DFT results

Within PBEsol+DMFT, rhombohedral Sc2Pd4ZnIn in R-3m is found to have a max. long-lived d moment (PM state) of 0.007 μB and a largest instantaneous d-shell moment m_inst of 0.676 μB.

Within HSE, the rhombohedral Ba2AuP (11-20) surface in R-3m (9.3 Å film) is found to have an IP of 3.44 eV.

Neutral Cd on the In site in tetragonal CdIn2SiAs4 in I-42m (32-atom cell) was studied in GGA-PBEsol, where its theoretical HOMO-LUMO energy gap ΔE_HL equals 0.000 eV.

TaWMo2Ru2Pt2 in Cmmm was studied in SevenNet-0 (machine-learned potential), where its volume per atom equals 15.6 Å3/atom.

Within r²SCAN, the cubic Cs2KInCl6 (110) surface in Fm-3m (11.5 Å film) is found to have a theoretical direct band gap of 4.004 eV.

A neutral S vacancy (site 6 of 7) in a sheet of Nb2Mo3S7Se3 (30-atom cell, from the pure elements) was studied in DFT-LDA (remark: doubtful: it includes the strain energy of another functional's geometry), where its energy of formation equals 3.54 eV.

rhombohedral CaScBi2 in R-3m was studied in SevenNet-l3i5 (machine-learned potential), where its heat of formation equals -0.70 eV atom⁻¹.

triclinic ordered Al0.625In0.125Ga0.25Sb0.5As0.5 in P1 was studied in HISS+SOC, where its orientationally averaged effective hole mass (harmonic average) equals 0.210 m_e and its energy of mixing ΔE_mix (reference states: Al5Ga3Sb4As4 and Al5In3Sb4As4, both in space group Cm) equals 5.646 meV atom⁻¹.

Within r²SCAN, tetragonal InGa6As7 in I-4m2 is found to have a length of lattice vector a of 4.050 Å and a lattice constant c of 40.16 Å.

A neutral Pb self-interstitial in monoclinic Pb7S3Se4 in Cm (42-atom cell) was studied in HISS, where its theoretical largest gap near E_F equals 0.403 eV and its theoretical HOMO-LUMO energy gap ΔE_HL equals 0.206 eV.

Within SCAN+rVV10, a neutral Zn vacancy (site 1 of 3) in triclinic ordered Cd0.25Zn0.75Te in P1 (32-atom cell) is found to have a theoretical largest gap near E_F of 1.394 eV and a theoretical HOMO-LUMO energy gap ΔE_HL of 0.000 eV.

Within r2SCAN+SOC, Ta3NbV in C2/m is found to have a density of states within about 0.2 eV of the Fermi energy of 1.390 states/eV per atom.